Task: estimate the GGA-PBEsol result for wurtzite Al₀.₆₇Sc₀.₃₃N alloyed with Ga at 16.7% of the cation sites ((0001) film, ε_xx = ε_yy = +2%, single SQS cell (Al₂₄Sc₁₆Ga₈N₄₈), single ferroelectric domain) (remark: not checked against measurements).
Answer: elastic constant C11 276 GPa, elastic constant C12 136 GPa, elastic constant C13 125 GPa, elastic constant C33 153 GPa and elastic constant C44 103 GPa

Q: What does GGA-PBEsol give for N_i in an m-HfO₂(001) stack with TaN(001) electrodes on both sides (2.2 Å from the terminating plane of the electrode at interface 1, density per area 7.5×10¹³ cm⁻²) (remark: one site in one model; includes another atom's leaving its site; includes a wider rearrangement of the stack; not checked against measurements)?
A: The formation energy at the electrode's Fermi level (against N2 molecules) is -3.73 eV.

Task: estimate the B3LYP-D4/C-PCM with no outer waters result for the aqueous species NbO(C₂O₄)(OH)₂(H₂O)⁻ (distorted octahedral, singlet, ligand bound by 2 carboxyl O; ligand, in any protonation state: oxalate).
Answer: shortest bond length from Nb to the ligand's carboxyl O 2.137 Å, longest bond length from Nb to the ligand's carboxyl O 2.145 Å, bond length from Nb to oxo 1.732 Å, bond length from Nb to hydroxide 1.947 Å and bond length from Nb to water 2.460 Å

Q: What does rev-vdW-DF2 give for CH3I adsorbed on Al-terminated θ-CuAl2(001) (remark: this method missed its lab check on binding energies)?
A: The harmonic free energy of adsorption at 10 Pa (200 °C) is 0.54 eV, the harmonic free energy of adsorption at 10 Pa (300 °C) is 0.75 eV and the harmonic free energy of adsorption at 10 Pa (400 °C) is 0.96 eV.

Q: What does r²SCAN give for the (211) surface of Si [Fd3̄m] (18.9 Å slab, relaxed in the 1×1 cell, a cut that shares one atomic plane's atoms between the two sides, for the Si atom 0.57 Å below the outermost atom) (remark: may depend on the slab's thickness; the slab may have begun to change phase, so it may depend on the thickness)?
A: The outward displacement from the bulk site is 0.17 Å, the lateral displacement from the bulk site is 0.61 Å, the Bader charge is -0.04 e and the shortest Si-Si distance is 2.36 Å.

Q: What does rev-vdW-DF2 give for the reaction Ru(dmbd)(CO)3* → Ru(CO)3* + dmbd* on Ru(10-15) (dmbd: 2,3-dimethylbutadiene) (remark: this method missed its lab check; the path may rise further; it probably has a faster way to split; only an estimate, as no saddle converged)?
A: The activation barrier from the adsorbed reactant is 0.89 eV and the energy of the transition state relative to the gas-phase reactant is -3.22 eV.

Task: estimate the r²SCAN result for Cd incorporated on the Si sublattice (Cd_Si) in alpha-quartz SiO₂ (total magnetic moment 0 μB for q = 0 and 1 μB for q = -1) (remark: it has rearranged away from the named sites; a lower electronic state was found; such values missed their lab check).
Answer: relaxation energy (charge 0, from the geometry of charge -1) 1.10 eV and relaxation energy (charge -1, from the geometry of charge 0) 4.81 eV

Q: What does HSE give for wurtzite ZnO with Mg on 66.7% of the cation sites (stress-free, one quasi-random Mg32Zn16O48 cell) (remark: not checked against measurements)?
A: The static permittivity perpendicular to c (at fixed strain) is 6.13 and the static permittivity along c (at fixed strain) is 7.29.